Calculated properties

Q: What does DFT (r2SCAN) give for BCSc (Cmcm, No. 63)?
A: The crystal density is 3.48 g/cm³, the energy relative to competing phases is 80 meV/atom, the crystal binding energy relative to isolated atoms is 6.57 eV atom⁻¹ and the electronic DOS g(E_F) is 0.17 per eV per atom.

Q: What does r²SCAN+rVV10 give for CeF7Zr (P2_1, No. 4)?
A: The crystal density is 4.04 g/cm³, the energy relative to competing phases is 63 meV/atom and the crystal binding energy relative to isolated atoms is 6.02 eV atom⁻¹.

Q: What does DFT (r2SCAN) give for IrO4Sn (Cmmm, No. 65)?
A: The crystal density is 9.04 g/cm³, the energy relative to competing phases is 94 meV/atom, the crystal binding energy relative to isolated atoms is 4.94 eV atom⁻¹ and the electronic DOS g(E_F) is 0.14 per eV per atom.

Q: What does DFT (r2SCAN) give for BaHg8 (I4/mmm)?
A: The crystal density is 11.38 g/cm³, the energy relative to competing phases is 11 meV/atom, the crystal binding energy relative to isolated atoms is 0.89 eV atom⁻¹ and the electronic DOS g(E_F) is 0.40 per eV per atom.

Task: estimate the r²SCAN+rVV10 result for zinc diarsenide (ZnAs2) (I4_1/amd, No. 141).
Answer: crystal density 5.31 g/cm³, energy relative to competing phases 78 meV/atom, crystal binding energy relative to isolated atoms 2.72 eV atom⁻¹ and electronic DOS g(E_F) 0.25 per eV per atom
Experiment gives ZnAs2 (orthorhombic) a density of 5.08 g/cm³.

Q: What does r²SCAN+rVV10 give for CsSe4 (P2_1/c, No. 14)?
A: The crystal density is 4.76 g/cm³, the energy relative to competing phases is -6 meV/atom and the crystal binding energy relative to isolated atoms is 2.85 eV atom⁻¹.

Q: What does r²SCAN+rVV10 give for Ca4Cl2Se3 (R-3m, No. 166)?
A: The crystal density is 3.30 g/cm³, the energy relative to competing phases is 11 meV/atom and the crystal binding energy relative to isolated atoms is 4.66 eV atom⁻¹.

Q: What does DFT (r2SCAN) give for MgO6Sr2Te (C2/m, No. 12)?
A: The crystal density is 5.65 g/cm³, the energy relative to competing phases is -64 meV/atom and the crystal binding energy relative to isolated atoms is 5.01 eV atom⁻¹.